Computed values

Crystal	Space group	System	Functional	Remark	Result
TiPtNi2Si4	Pm	+1.5% uniaxial strain along [001]	PBEsol	-	d_max from Ni to its first coordination shell 2.448 Å; average strain perpendicular to the loading direction -0.691 %
YLuO₃	P6₃/mmc	uniaxial strain ε = -2.4% along [0001]	PBEsol	-	calculated band gap Eg 2.96 eV
BaSr₂MgGe₂O₈	P-3m1	-	PBE	-	elastic stiffness coefficient c33 233.7 GPa; elastic stiffness coefficient c44 43.27 GPa; VRH Poisson's ratio 0.257; longitudinal sound velocity vl (polycrystalline) 5.577 km s⁻¹; transverse wave speed cT in a polycrystalline solid 3.188 km s⁻¹; Debye temperature (elastic) 433.8 K
SrEu	Cmmm	-	PBEsol	-	a 4.434 Å; cell parameter along the b axis 6.359 Å; c-axis lattice parameter 6.376 Å; D_calc 4.425 g/cc; nearest-neighbor distance averaged over all atoms 3.876 Å
Hg₃SnS₂Te₂	P4/mmm	-	SCAN	-	average DOS within approximately ±0.2 eV of the Fermi level 0.381 states/eV per atom
SiGe₅N₈	Pm	(001) in-plane biaxial strain of +0.75%	r2SCAN	-	a 8.025 Å; cell parameter along the b axis 3.075 Å; c-axis lattice parameter 7.960 Å; D_calc 4.924 g/cc; nearest-neighbor distance averaged over all atoms 1.810 Å; shortest N nearest-neighbour distance 1.735 Å
PtAgCu₄	Cm	-	PBE	-	average of the 12 shortest interatomic distances from the Pt site 2.702 Å
calcite-type MnCO₃	-	-	PBEsol	not the ground state	magnetic moment per atom 1.00 μB/atom
CdZn₂In₂O₆	R3m	-	PBEsol	doubtful: the gap is so narrow that the bands may be inverted	direction-averaged hole mass mh (harmonic mean) 0.404 m₀
AlGaAs₂	P-4m2	(001) in-plane biaxial strain of +0.8%	PBE	-	strain energy Es 0.989 meV atom⁻¹; mean in-plane stress σ∥ (positive = tensile) 0.834 GPa
VWS₂Se₂	P-6m2	P = 2 GPa	r2SCAN+rVV10	-	magnetic moment per atom 0.16 μB/atom
Sc₂Sb₂Te₃	R-3m	-	PBE+D3(BJ)	-	D_calc 6.061 g/cc; nearest-neighbor distance averaged over all atoms 2.938 Å; a 3.825 Å; c-axis lattice parameter 46.47 Å; average of the 12 shortest interatomic distances from the Sb site 3.515 Å